## dissociation of adsorbed CH3CH2I into adsorbed C2H5 and I on F-precovered Mo(110) (10.7 F atoms per nm²), periodic surface cell of 1.12 square nanometres
RPBE//rev-vdW-DF2 results
remark: the layer rearranges into a higher form than its reference, and a lower one may exist; the layer has a lower arrangement that the search missed; further bonds break past the saddle
reverse reaction barrier with respect to separately adsorbed products: 1.62 eV

## reaction SiH2I2* → SiHI2* + H* on Si-terminated IrSi(011) (axes b < a < c) precovered with 4.4 PF3 per nm², periodic surface cell of 1.57 square nanometres
rev-vdW-DF2 results
remark: this method missed its lab check on clean surfaces' barriers; an adsorbed state may be short-lived; the barrier may be too low, as DFT didn't follow the whole path
reverse reaction barrier with respect to separately adsorbed products: 1.39 eV

## Si2H6* + Cl* → SiH3SiH2* + HCl* over Ru(0001) at an Cl precoverage of 5.9 per nm², periodic surface cell of 1.02 square nanometres
RPBE//rev-vdW-DF2 results
remark: an adsorbate has partly split; the barrier may be too high, as the path starts above the reactants' lowest state; a lower path, on which other bonds change too, may exist; the barrier may be too low, as DFT didn't follow the whole path
reverse reaction barrier with respect to separately adsorbed products: 1.57 eV

## the reaction Si3H8* + Cl* → SiH3SiH2SiH2* + HCl* on Ni-terminated δ-Ni2Si(100) (axes b < a < c) precovered with 5.7 Cl per nm², 1.05 nm² cell
RPBE//rev-vdW-DF2 results
remark: an adsorbed state may be short-lived; an adsorbate has partly split; the barrier may be too high, as the path starts above the reactants' lowest state; the layer rearranges into a higher form than its reference, and a lower one may exist; close to its periodic image, so may depend on the cell's size
reverse reaction barrier with respect to separately adsorbed products: 2.12 eV

## SiHCl3* dissociation to SiHCl2* + Cl* on the (110) face of Si-terminated Mo3Si carrying 3.7 PF3 per nm², periodic surface cell of 1.35 square nanometres
RPBE//rev-vdW-DF2 results
remark: a lower path, on which other bonds change too, may exist
reverse reaction barrier with respect to separately adsorbed products: 0.86 eV